Calculated properties

- Ca₄Sb₂O (001) with a Ca₃SnO (110) overlayer, fit 2: r2SCAN+rVV10 with HSE06 band edges valence offset (film less substrate) 1.44 eV, conduction offset (film less substrate) 0.316 eV